Task: estimate the r2SCAN+rVV10//rev-vdW-DF2 result for the reaction Cu(dmap)2* → Cu(CH3N(CH3)CH2CH(CH2)O)(dmap)* + H* on Al-terminated θ-CuAl2(001) precovered with 15.9 Al per nm² (1.83 nm² cell, dmap: 1-dimethylamino-2-propoxide) (remark: the same calculation in rev-vdW-DF2 missed its lab check on clean surfaces' barriers; an adsorbed state may be short-lived; the surface itself rearranges; only an estimate, as no saddle converged).
Answer: reaction barrier measured from the adsorbed reactant 2.07 eV

Task: estimate the rev-vdW-DF2 result for the dissociation of SiF3* into SiF2* and F* on Si-terminated hexagonal MoSi2(10-11) (remark: this method missed its lab check).
Answer: reaction barrier measured from the adsorbed reactant 0.06 eV

Q: What does r2SCAN+rVV10//rev-vdW-DF2 give for Co(CH2CCH2)(CO)2(a) → Co(CO)2(a) + CH2CCH2(a) on the cobalt (0001) surface (remark: the same calculation in rev-vdW-DF2 missed its lab check; its magnetic state may differ from rev-vdW-DF2's)?
A: The reaction barrier measured from the adsorbed reactant is 0.35 eV.

Task: estimate the optB88-vdW//rev-vdW-DF2 result for the reaction TiBr4* → TiBr3* + Br* on Si-terminated C54-TiSi2(111) (remark: the same calculation in rev-vdW-DF2 missed its lab check).
Answer: reaction barrier measured from the adsorbed reactant 0.23 eV and apparent activation barrier, referenced to the gas-phase reactant -0.75 eV

Q: What does r2SCAN+rVV10//rev-vdW-DF2 give for the elementary step Ta(CH3CH(CH2)CH3)F4* → Ta(CH3C(CH2)CH3)F4* + H* over Al3Ta(110) with Al termination (remark: the same calculation in rev-vdW-DF2 missed its lab check; the barrier may be too low, as DFT didn't follow the whole path)?
A: The reaction barrier measured from the adsorbed reactant is 0.55 eV.

Task: estimate the r2SCAN+rVV10//rev-vdW-DF2 result for the reaction cyclo[C(CH2CH3)(SiCl)CHCHCHCH]* → (EtCp)* + SiCl* on Si-terminated IrSi(011) (axes b < a < c) (remark: the same calculation in rev-vdW-DF2 missed its lab check).
Answer: reaction barrier measured from the adsorbed reactant 0.52 eV

Task: estimate the optB88-vdW//rev-vdW-DF2 result for the decomposition of chemisorbed or physisorbed Al(CH2CHCH2)I2 to surface-bound Al(CH2CHCH2)I and I on Al/Rh-terminated RhAl(110) (remark: the same calculation in rev-vdW-DF2 missed its lab check).
Answer: reaction barrier measured from the adsorbed reactant 0.02 eV and apparent activation barrier, referenced to the gas-phase reactant -3.40 eV

Q: What does r2SCAN+rVV10//rev-vdW-DF2 give for the reaction Rh(cod)(Cp)* → Rh(cyclo[CCH2CH2CHCHCH2CH2CH])(Cp)* + H* on Rh(211) (cod: 1,5-cyclooctadiene) (remark: the same calculation in rev-vdW-DF2 missed its lab check; the slab's lower magnetic state isn't used)?
A: The reaction barrier measured from the adsorbed reactant is 0.33 eV and the apparent activation barrier, referenced to the gas-phase reactant is -3.44 eV.

Task: estimate the optB88-vdW//rev-vdW-DF2 result for scission of chemisorbed CHNH into adsorbed HCN and adsorbed H on CsCl-type RuSi(110) with Ru/Si termination (remark: the same calculation in rev-vdW-DF2 missed its lab check).
Answer: reaction barrier measured from the adsorbed reactant 1.48 eV

Q: What does RPBE//rev-vdW-DF2 give for the reaction Ru(EtCp)2* → Ru(EtCp)* + (EtCp)* on Ru(0001) precovered with 5.0 H per nm² (in-plane cell area 1.59 nm²) (remark: the search may have missed a lower arrangement of the layer; a lower path, on which other bonds change too, may exist; the path may rise further; only an estimate, as no saddle converged; the reactant is unbound in this method, so this means little)?
A: The reaction barrier measured from the adsorbed reactant is 2.05 eV.

Q: What does RPBE//rev-vdW-DF2 give for CHCHCHCH(C)O* dissociation to CHCCHCH(C)O* + H* at the (111) surface of molybdenum?
A: The reaction barrier measured from the adsorbed reactant is 0.88 eV.

Q: What does r2SCAN+rVV10//rev-vdW-DF2 give for the reaction AlH(Cp)* → AlH* + (Cp)* on Al-terminated Al3Ti(110) (remark: the same calculation in rev-vdW-DF2 missed its lab check; the saddle has no imaginary mode on a rigid slab)?
A: The reaction barrier measured from the adsorbed reactant is 0.65 eV.

Q: What does optB88-vdW//rev-vdW-DF2 give for *SiBrCl3 → *SiCl3 + *Br on Mo3Si(110) (Si-terminated) (remark: the same calculation in rev-vdW-DF2 missed its lab check; an adsorbed state has a lower form, perhaps behind a barrier; DFT didn't follow the whole path)?
A: The reaction barrier measured from the adsorbed reactant is 0.22 eV.

Q: What does optB88-vdW//rev-vdW-DF2 give for CH3NHCH* dissociation to CH3NHC* + H* at the (110) surface of tungsten (remark: the same calculation in rev-vdW-DF2 missed its lab check)?
A: The reaction barrier measured from the adsorbed reactant is 0.30 eV.

Task: estimate the RPBE//rev-vdW-DF2 result for the reaction SiH3OC(CH3)(CHC(CH3)(O))* → SiH2OC(CH3)(CHC(CH3)(O))* + H* on Si-terminated NiSi2(111) (remark: a lower, chelated state may have been missed).
Answer: reaction barrier measured from the adsorbed reactant 0.84 eV

Q: What does r2SCAN+rVV10//rev-vdW-DF2 give for the decomposition of chemisorbed or physisorbed CH3CH(CH2)NC(CH3)NCH(CH3)CH3 to surface-bound CH3CH(CH)NC(CH3)NCH(CH3)CH3 and H on Al/Co-terminated CoAl(110) (remark: the same calculation in rev-vdW-DF2 missed its lab check; the program warned about an electronic state; the slab's lower magnetic state isn't used)?
A: The reaction barrier measured from the adsorbed reactant is 0.39 eV.

Task: estimate the r2SCAN+rVV10//rev-vdW-DF2 result for CH3CH2CH2* dissociation to CH3CH2CH* + H* at the (111) surface of iridium (remark: the same calculation in rev-vdW-DF2 missed its lab check).
Answer: reaction barrier measured from the adsorbed reactant 0.20 eV

Q: What does RPBE//rev-vdW-DF2 give for the reaction Ta(HN(CH3)2)(N(CH3)2)(NH)* → Ta(N(CH3)2)(NH)* + HN(CH3)2* on N-terminated ε-TaN(10-11)?
A: The reaction barrier measured from the adsorbed reactant is 0.70 eV.

Q: What does optB88-vdW//rev-vdW-DF2 give for the fragmentation of surface-bound Ni(cyclo[C(CHCH3)CHCHCHCH]) into Ni and cyclo[C(CHCH3)CHCHCHCH] adsorbates on the (110) face of NiAl (Al/Ni-terminated) (remark: the same calculation in rev-vdW-DF2 missed its lab check; DFT didn't follow the whole path)?
A: The reaction barrier measured from the adsorbed reactant is 1.43 eV.

Task: estimate the r2SCAN+rVV10//rev-vdW-DF2 result for the decomposition of chemisorbed or physisorbed SiCl2F2 to surface-bound SiClF2 and Cl on Ni/Si-terminated NiSi(111) (remark: the same calculation in rev-vdW-DF2 missed its lab check).
Answer: reaction barrier measured from the adsorbed reactant 0.66 eV and apparent activation barrier, referenced to the gas-phase reactant 0.29 eV

Task: estimate the rev-vdW-DF2 result for the reaction Ni(iPr-dad)* → Ni* + iPr-dad* on Ni-terminated δ-Ni2Si(100) (axes b < a < c) (iPr-dad: 1,4-diisopropyl-1,4-diazabutadiene) (remark: this method missed its lab check; an earlier saddle may be higher).
Answer: reaction barrier measured from the adsorbed reactant 0.51 eV

Q: What does rev-vdW-DF2 give for CHC(O)CF2O* dissociation to CHC(CF2)O* + O* at the (111) surface of copper (remark: this method missed its lab check)?
A: The reaction barrier measured from the adsorbed reactant is 1.55 eV.

Task: estimate the optB88-vdW//rev-vdW-DF2 result for the reaction SiCl3OC(CH3)(CHC(CH3)(O))* → acac* + SiCl3* on Si-terminated MnP-type RhSi(011) (axes b < a < c) (acac: acetylacetonate) (remark: the same calculation in rev-vdW-DF2 missed its lab check; a lower, chelated state may have been missed).
Answer: reaction barrier measured from the adsorbed reactant 1.71 eV

Task: estimate the RPBE//rev-vdW-DF2 result for the forward step Al(CH3CH(CH2)CH3)* → Al* + CH3CH(CH2)CH3* on the mixed Al/Ir-terminated IrAl(110) surface (remark: a much lower path may exist).
Answer: reaction barrier measured from the adsorbed reactant 2.05 eV

Task: estimate the r2SCAN+rVV10//rev-vdW-DF2 result for the reaction Al(CH3)* → Al* + CH3* on Al/Sc-terminated Al3Sc(111) precovered with 13.8 Al per nm² (in-plane cell area 1.16 nm²) (remark: the same calculation in rev-vdW-DF2 missed its lab check on clean surfaces' barriers).
Answer: reaction barrier measured from the adsorbed reactant 0.98 eV, reverse activation barrier from the separately adsorbed products 0.54 eV and ETS(covered) − ETS(clean), both relative to the gas phase 0.00 eV

Q: What does RPBE//rev-vdW-DF2 give for *CH3NH2 → *CH3NH + *H on RuAl(100) (Al-terminated) (remark: the program warned about an electronic state)?
A: The reaction barrier measured from the adsorbed reactant is 1.11 eV.